Computed values

Q: What does DFT (r2SCAN) give for orthorhombic CsRbTe2 in Pmc2_1?
A: The lowest optical phonon at the zone centre (negative if imaginary) is 25.99 cm⁻¹, the mean electronic relative permittivity is 4.935 and the long-wavelength refractive index (mean over directions) is 2.221.

Task: estimate the PET-MAD-S 1.6 (machine-learned potential) result for tetragonal Mo2RuIr5Al4 in I4/mmm (uniaxially strained by +1.6% along [100]).
Answer: lowest optical phonon at the zone centre (negative if imaginary) -111.7 cm⁻¹

Q: What does DFT (r2SCAN) give for tetragonal Rb2PoI6 in I4/m?
A: The lowest optical phonon at the zone centre (negative if imaginary) is 14.29 cm⁻¹.

Task: estimate the MACE-MPA-0 (machine-learned potential) result for monoclinic IrIn2 in C2/m (biaxial ε∥ = +4.5%, (001) plane).
Answer: lowest optical phonon at the zone centre (negative if imaginary) 66.63 cm⁻¹

Q: What does DFT (r2SCAN) give for monoclinic Li2Ga2Se3Te in C2 (biaxial ε∥ = -1%, (010) plane)?
A: The lowest optical phonon at the zone centre (negative if imaginary) is 67.57 cm⁻¹, the mean electronic relative permittivity is 5.724 and the long-wavelength refractive index (mean over directions) is 2.393.

Task: estimate the DFT-PBEsol result for tetragonal Y2SbO2 in I4/mmm.
Answer: lowest optical phonon at the zone centre (negative if imaginary) 72.05 cm⁻¹

Task: estimate the DFT (r2SCAN) result for trigonal MgZn5Te6 in P3m1.
Answer: lowest optical phonon at the zone centre (negative if imaginary) 24.12 cm⁻¹, mean electronic relative permittivity 7.258 and long-wavelength refractive index (mean over directions) 2.694

Q: What does r²SCAN+rVV10 give for 2H-MoTe2 in P63/mmc (-0.5% uniaxial strain along [11-20])?
A: The lowest optical phonon at the zone centre (negative if imaginary) is 23.54 cm⁻¹.

Q: What does MACE-MPA-0 (machine-learned potential) give for orthorhombic SrHfO3 in Cmcm?
A: The lowest optical phonon at the zone centre (negative if imaginary) is 59.86 cm⁻¹.

Task: estimate the PET-OMAD-S (machine-learned potential) result for rhombohedral Ga4P3Bi in R3m.
Answer: lowest optical phonon at the zone centre (negative if imaginary) 33.82 cm⁻¹

Task: estimate the DFT-PBEsol result for TiNi2Si in P63/mmc.
Answer: lowest optical phonon at the zone centre (negative if imaginary) 123.0 cm⁻¹, resistivity from phonons at 300 K (in the basal plane) 28.27 μΩ cm, resistivity from phonons at 300 K (along c) 72.83 μΩ cm, electron-phonon coupling constant λ 0.351 and electrons' mean free path at 300 K 6.416 nm

Q: What does PET-MAD-S 1.6 (machine-learned potential) give for Ta2AlC MAX phase (biaxial ε∥ = -3%, (11-20) plane)?
A: The lowest optical phonon at the zone centre (negative if imaginary) is 64.91 cm⁻¹.